Computed values

1. VPt/F-terminated diamond (001) interface: DFT (r2SCAN) specific interfacial energy -1.73 J m-2